Calculated properties

crystal, symmetry, system, experiment, theory, remark, result
Hf2GeSiO8, C2/m, -, -, DFT-PBE, -, hole conductivity effective mass (directional harmonic mean) 1.779 m_0
InGa3Al2As2Sb4, C2, -, -, DFT-r2SCAN, doubtful: the cell and its end members may not have kept one structure, "E_mix (ref. In2AlAsSb2 and Ga2AlAsSb2, both F222) 4.343 meV/atom"
HfZrTi2Si3Ge, Pm, -, -, DFT-r2SCAN, -, average distance from Ti to its 7 nearest neighbors 2.687 angstrom; average distance from Zr to its 7 nearest neighbors 2.746 angstrom
SnSi5C6, P3m1, "neutral Si vacancy (site 2 of 5), 48 atoms per supercell, pure elements as reference", -, PET-OMat-S (machine-learned potential), -, E_f 6.60 eV
beryllium lanthanum scandium oxide (Be2LaScO5), Cc, -, -, DFT-PBEsol, -, hole conductivity effective mass (directional harmonic mean) 1.233 m_0
hafnium titanium nitride (HfTi2N3), Immm, -, -, r2SCAN+rVV10, -, density of states within about 0.4 eV of the Fermi energy 0.408 states/eV per atom
GaInAsSb, P3m1, "(11-20) surface, 8.7 Å film", -, DFT-PBE, -, EA 3.95 eV
monoclinic InSe, -, "2D form, layer count 3", "bulk InSe (rhombohedral, R3m): smallest direct gap 1.35 eV", r2SCAN+D3(BJ), -, calculated minimum direct band gap 1.922 eV
chalcopyrite AgGaTe2, -, -, "density 6.05 g/cm³ (chalcopyrite, X-ray), a = 6.29, c = 11.95 Å (chalcopyrite, 298 K)", DFT-PBEsol, -, D_calc 6.023 g/cm3; average nearest-neighbor distance 2.663 angstrom; cell length a 6.271 angstrom; cell parameter along the c axis 12.14 angstrom; average distance from Ga to its 4 nearest neighbors 2.638 angstrom
ordered Hf0.5Zr0.5S2, C2/m, "2D form, layer count 2", -, DFT (LDA), -, EA 5.54 eV
rock salt SnSb, -, "As dopant on a Sn site, sublattice concentration 1/16", -, DFT-PBEsol, -, density of states within about 0.4 eV of the Fermi energy 0.471 states/eV per atom
GaAlAsSb(11-20), P3m1, 4.2 Å thick film, -, DFT-PBE, -, average nearest-neighbor distance 2.506 angstrom; extent of the slab's atomic coordinates along the surface normal 2.908 angstrom; shortest interatomic distance 2.424 angstrom
Hf4CN2, I-4m2, -, -, DFT-PBE, -, average volume per atom 13.6 A^3/atom
lutetium yttrium gallium oxide (LuYGa2O6), Imm2, "Cl dopant on an O site (next to 2 Ga and 1 Lu), 16.7% Cl-doped", -, DFT-r2SCAN, -, cell length a 5.604 angstrom; unit cell dimension b 8.601 angstrom; cell parameter along the c axis 5.577 angstrom; average bond length at the dopant site (3 nearest neighbors) 2.617 angstrom; per-atom volume change ΔV/V_0 23.08 %
C54 TiSi2(001), Fddd, 4.2 Å thick film, -, DFT-PBEsol, -, average nearest-neighbor distance 2.470 angstrom; extent of the slab's atomic coordinates along the surface normal 2.206 angstrom; shortest interatomic distance 2.441 angstrom
Ni2Cu3, R-3m, "Pt substituting for Ni, 7.14% Pt", -, DFT-PBEsol, doubtful, total spin moment per cell 0.000 Bohr magnetons; maximum site-projected spin moment 0.000 Bohr magnetons